Computed values

non-polar orthorhombic (Pbcn) ZrO2 with Sc on 12.5% of the cation sites and Nb on 12.5% of the cation sites, stress-free, one quasi-random Zr24Sc4Nb4O64 cell
functional: r2SCAN+rVV10
remark: not checked against measurements
smallest of the three pseudocubic lattice parameters: 4.959 Å
pseudocubic lattice parameter b_pc, with a_pc ≤ b_pc ≤ c_pc: 5.179 Å
max(a_pc, b_pc, c_pc): 5.657 Å

V,N-codoped monoclinic HfO2 (P21/c) with V on 3.12% of cation sites and N on 1.56% of anion sites, stress-free, one quasi-random Hf31VO63N cell
functional: PBEsol
remark: not checked against measurements
smallest of the three pseudocubic lattice parameters: 5.093 Å
pseudocubic lattice parameter b_pc, with a_pc ≤ b_pc ≤ c_pc: 5.166 Å
max(a_pc, b_pc, c_pc): 5.267 Å

(Ga, Ta) co-doped monoclinic ZrO2 (P21/c) with 6.25% Ga and 6.25% Ta on the cation sites, stress-free, one quasi-random Zr28Ga2Ta2O64 cell
functional: r2SCAN
remark: not checked against measurements
smallest of the three pseudocubic lattice parameters: 5.130 Å
pseudocubic lattice parameter b_pc, with a_pc ≤ b_pc ≤ c_pc: 5.172 Å
max(a_pc, b_pc, c_pc): 5.340 Å

monoclinic (P21/c) HfO2 with La on 12.5% of the cation sites and compensating vacancies on 3.12% of the O sites, with the dopants clustered on neighbouring sites, stress-free, Hf28La4O62 cell
functional: HSE06
remark: not checked against measurements; the monoclinic phase is strongly distorted
smallest of the three pseudocubic lattice parameters: 5.191 Å
pseudocubic lattice parameter b_pc, with a_pc ≤ b_pc ≤ c_pc: 5.211 Å
max(a_pc, b_pc, c_pc): 5.379 Å

(Y, Nb) co-doped monoclinic ZrO2 (P21/c) with 12.5% Y and 12.5% Nb on the cation sites, stress-free, one quasi-random Zr24Y4Nb4O64 cell
functional: r2SCAN+rVV10
remark: not checked against measurements
smallest of the three pseudocubic lattice parameters: 5.134 Å
pseudocubic lattice parameter b_pc, with a_pc ≤ b_pc ≤ c_pc: 5.249 Å
max(a_pc, b_pc, c_pc): 5.288 Å

Ca-doped antipolar orthorhombic Pbca HfO2 with 3.12% Ca on the cation sites and 1.56% charge-compensating O vacancies on the O sites, clamped to the polar phase's (001) plane at -3% biaxial strain, in its own lowest orientation, one quasi-random Hf31CaO63 cell
functional: r2SCAN
remark: not checked against measurements
smallest of the three pseudocubic lattice parameters: 4.883 Å
pseudocubic lattice parameter b_pc, with a_pc ≤ b_pc ≤ c_pc: 5.093 Å
max(a_pc, b_pc, c_pc): 5.285 Å

tetragonal (P42/nmc) ZrO2 with Sc on 6.25% of the cation sites and compensating vacancies on 1.56% of the O sites, stress-free, one quasi-random Zr30Sc2O63 cell
functional: HSE06
remark: not checked against measurements
smallest of the three pseudocubic lattice parameters: 5.073 Å
pseudocubic lattice parameter b_pc, with a_pc ≤ b_pc ≤ c_pc: 5.073 Å
max(a_pc, b_pc, c_pc): 5.175 Å

antipolar orthorhombic (Pbca) HfO2 co-doped with 12.5 cat.% In and 12.5 cat.% Nb, stress-free, one quasi-random Hf24In4Nb4O64 cell
functional: r2SCAN
remark: not checked against measurements
smallest of the three pseudocubic lattice parameters: 4.999 Å
pseudocubic lattice parameter b_pc, with a_pc ≤ b_pc ≤ c_pc: 5.064 Å
max(a_pc, b_pc, c_pc): 5.224 Å

antipolar orthorhombic (Pbca) Hf0.5Zr0.5O2 with Ge on 6.25% of the cation sites, clamped to the polar phase's (001) plane at +3% biaxial strain, in its own lowest orientation, one quasi-random Hf15Zr15Ge2O64 cell
functional: PBEsol
remark: not checked against measurements
smallest of the three pseudocubic lattice parameters: 4.869 Å
pseudocubic lattice parameter b_pc, with a_pc ≤ b_pc ≤ c_pc: 5.165 Å
max(a_pc, b_pc, c_pc): 5.425 Å

6.25 cat.% Al-doped tetragonal HfO2 (P42/nmc) with 1.56% compensating plus 1.56% uncompensated vacancies on the O sites, stress-free, one quasi-random Hf30Al2O62 cell
functional: r2SCAN+rVV10
remark: not checked against measurements; the tetragonal cell is distorted, and is tetragonal only on average
smallest of the three pseudocubic lattice parameters: 5.043 Å
pseudocubic lattice parameter b_pc, with a_pc ≤ b_pc ≤ c_pc: 5.044 Å
max(a_pc, b_pc, c_pc): 5.152 Å

monoclinic (P21/c) HfO2 with Al on 6.25% of the cation sites, Si on 3.12% of the cation sites and compensating vacancies on 1.56% of the O sites, stress-free, one quasi-random Hf29Al2SiO63 cell
functional: PBEsol
remark: not checked against measurements
smallest of the three pseudocubic lattice parameters: 5.088 Å
pseudocubic lattice parameter b_pc, with a_pc ≤ b_pc ≤ c_pc: 5.122 Å
max(a_pc, b_pc, c_pc): 5.285 Å

Ca-doped antipolar orthorhombic Pbca ZrO2 with 6.25% Ca on the cation sites and 3.12% charge-compensating O vacancies on the O sites, stress-free, one quasi-random Zr30Ca2O62 cell
functional: r2SCAN+rVV10
remark: not checked against measurements
smallest of the three pseudocubic lattice parameters: 5.033 Å
pseudocubic lattice parameter b_pc, with a_pc ≤ b_pc ≤ c_pc: 5.124 Å
max(a_pc, b_pc, c_pc): 5.275 Å